DFT results

crystal; symmetry; theory; result
K2PdO3; No. 12; HSE06 hybrid DFT; mean O–neighbor distance (2 nearest neighbors) 2.075 angstrom
Ag2Al2SO3; No. 7; HSE06 hybrid DFT; "mean O–neighbor distance (2 nearest neighbors) 1.740 angstrom; mean S–neighbor distance (2 nearest neighbors) 2.320 angstrom"
BeCdGeS2O2; No. 5; r2SCAN meta-GGA; "mean O–neighbor distance (2 nearest neighbors) 1.685 angstrom; mean S–neighbor distance (2 nearest neighbors) 2.167 angstrom"
Ca2Co4B4ON; No. 65; DFT (PBEsol); mean O–neighbor distance (2 nearest neighbors) 1.538 angstrom